vdW-DF3-opt1 run on La5YSnSiC2 (space group #71) (remark: doubtful: the cell and its end members may not have kept one structure) finished: alloy formation enthalpy from the Fm-3m parent compounds Y6SnSiC2 and La6SnSiC2 = 13.88 meV atom⁻¹